First-principles data

Q: What does sX-LDA give for LiCuSc2Se4 (I-42m)?
A: The calculated band gap is 2.64 eV.

Measurements on Ti0.8Mo0.2 (alloy, bcc (β), Im-3m) find a Debye temperature of 305 K (calorimetric, low-temperature specific heat).
Task: estimate the DFT-PBEsol result for Ti4Mo intermetallic (C2/m).
Answer: polycrystalline longitudinal elastic wave velocity vl 5.759 km/s, polycrystalline shear wave velocity 2.847 km/s and Debye characteristic temperature from elastic data 376.3 K